Task: estimate the r²SCAN result for monoclinic CaAu₈Ga₂ intermetallic (space group C2/m).
Answer: first-neighbor distance r(Au–Ga) 2.61 angstrom and first-neighbor distance r(Ca–Au) 3.01 angstrom

Q: What does r²SCAN give for orthorhombic CaNiSn₃ intermetallic (space group Cmmm)?
A: The bare Drude plasma energy is 4.11 eV, the smallest eigenvalue of the unscreened plasma frequency tensor is 2.36 eV, the lowest-energy plasmon is 13.57 eV, the solar-weighted absorptance of an optically thick sample is 45 %, the visible transmittance T_vis at a film thickness of 10 nm is 23 % and the hyperbolic spectral bandwidth Δ(ħω) is 0.00 eV.

Task: estimate the r²SCAN+rVV10 result for orthorhombic yttrium scandium telluride Y₂ScTe₃ (space group Immm).
Answer: EFG V_zz (Y) -1.37 ×10²¹ V/m², EFG asymmetry parameter η at the Y site 0.09, EFG V_zz (Sc) 1.02 ×10²¹ V/m², EFG asymmetry parameter η at the Sc site 0.19, magnitude of C_Q(Sc) 5.45 MHz and maximum scandium nuclear quadrupole resonance (NQR) frequency 1.16 MHz

Task: estimate the r²SCAN result for CaYGa2 (space group P4/mmm).
Answer: yttrium 4d occupation number per atom 2.1, E_F-referenced center of mass of the occupied Y 4d partial DOS -2.25 eV, gallium 4s occupation number per atom 1.4, E_F-referenced center of mass of the occupied Ga 4s partial DOS -6.14 eV, gallium 4p occupation number per atom 2.4 and E_F-referenced center of mass of the occupied Ga 4p partial DOS -1.78 eV